| Formula | Space group | Case | Method | Remark | Surface energy [J m⁻²] | expt. |
|---|---|---|---|---|---|---|
| CrB-type CaSi (001) | Cmcm | film thickness 3.9 Å | r2SCAN | doubtful: it includes the strain energy of another functional's geometry | 0.91 | - |
| HfTiC | R3m | (11-20) surface, 4.7 Å film | PBEsol | - | 3.00 | - |
| IrPtSi2 | P21/m | (010) surface, 3.6 Å film | PBEsol | - | 1.67 | - |
| hexagonal ZrTiN2 (11-20) | P-6m2 | film thickness 4.6 Å | PW91 | doubtful: it includes the strain energy of another functional's geometry | 2.68 | - |
| hexagonal InTe (10-10) | P63/mmc | film thickness 11.2 Å | LDA | doubtful: it includes the strain energy of another functional's geometry | 0.43 | - |
| tetragonal Fe2As (100) | P4/nmm | film thickness 7.1 Å | WC | doubtful: it includes the strain energy of another functional's geometry | 2.09 | - |
| orthorhombic LaScAl2O6 (100) | Imm2 | film thickness 10.7 Å | LDA | doubtful: it includes the strain energy of another functional's geometry | 1.52 | - |
| ZrSiC2 | R3m | (11-20) surface, 8.2 Å film | PBEsol | - | 1.45 | - |
| monoclinic Zr2Ti3N5 (001) | C2/m | film thickness 4.9 Å | PBEsol | - | 2.20 | - |
| MnP-type PdGe (010) | Pnma | film thickness 5.4 Å | PBEsol | - | 1.30 | - |
| KO3Br | R3m | (11-20) surface, 11.8 Å film | PBEsol | - | 0.16 | - |
| rock-salt PbTe (001) | Fm-3m | film thickness 16.4 Å | PBE+SOC | doubtful: it includes the strain energy of another functional's geometry | 0.16 | - |
| rhombohedral CdZnS2 (11-20) | R3m | film thickness 8.0 Å | WC | doubtful: it includes the strain energy of another functional's geometry | 0.46 | - |
| orthorhombic WHfO4 (100) | Pmmm | film thickness 7.6 Å | optB86b-vdW | doubtful: it includes the strain energy of another functional's geometry | 1.80 | - |
| tetragonal GeO2 (001) | I41/amd | film thickness 9.1 Å | PBE | - | 1.76 | - |
| WC-type NbN (11-20) | P-6m2 | film thickness 4.4 Å | PET-MAD-S 1.6 (machine-learned potential) | - | 3.20 | - |
| tetragonal Ni3Zn2Ga (110) | P4/mmm | film thickness 5.9 Å | MACE-MPA-0 (machine-learned potential) | - | 1.38 | - |
| orthorhombic Ga2PSb (100) | Pmn21 | film thickness 8.3 Å | PBE+D3(BJ) | doubtful: it includes the strain energy of another functional's geometry | 0.62 | - |
| mohite (Cu2SnS3) | - | (010) surface plane, film thickness 17.2 Å | MACE-MPA-0 (machine-learned potential) | - | 0.44 | - |
| β-Ge3N4 | P63/m | (0001) surface, 4.6 Å film | PET-OMat-S (machine-learned potential) | - | 2.00 | - |
| orthorhombic Ti2PtPdSi2 (100) | Pmn21 | film thickness 5.7 Å | RPBE | doubtful: it includes the strain energy of another functional's geometry | 2.01 | - |
| trigonal Hf2TiC3 (10-10) | P-3m1 | film thickness 8.3 Å | PBE | doubtful: it includes the strain energy of another functional's geometry | 3.90 | - |
| monoclinic WTi5C6 (100) | C2/m | film thickness 6.4 Å | r2SCAN | doubtful: it includes the strain energy of another functional's geometry | 1.72 | - |
| rhombohedral Zr3N2 (0001) | R-3c | film thickness 5.2 Å | PET-MAD-S 1.6 (machine-learned potential) | - | 2.58 | - |
| orthorhombic NiSi (010) | Pmmn | film thickness 11.4 Å | PET-OMAD-S (machine-learned potential) | - | 1.86 | - |
| brookite TiO2 (010) | Pbca | film thickness 13.9 Å | PET-OMat-S+D3(BJ) (machine-learned potential) | - | 1.26 | TiO2 (brookite, Pbca): mean surface energy 1 J/m² (calorimetry) |
| hexagonal ZnTe (11-20) | P63mc | film thickness 12.8 Å | PBE | doubtful: it includes the strain energy of another functional's geometry | 0.19 | ZnTe (F-43m): surface energy 0.56 J/m² ((110) face, fracture energy, fracture experiments) |
| Ni2In3 | P-3m1 | (0001) surface, 5.4 Å film | PET-OMAD-S (machine-learned potential) | - | 1.11 | - |
| Al2PAs | R3m | (11-20) surface, 5.9 Å film | revTPSS | doubtful: it includes the strain energy of another functional's geometry | 0.88 | - |
| trigonal AuCuSb2 (10-10) | P-3m1 | film thickness 15.1 Å | PBE | - | 0.35 | - |
| Ti2PtNiSi2 | P21/m | (010) surface, 3.7 Å film | PBEsol | - | 2.42 | - |
| ScCd3 | P63/mmc | (0001) surface, 12.0 Å film | SevenNet-l3i5 (machine-learned potential) | - | 0.67 | - |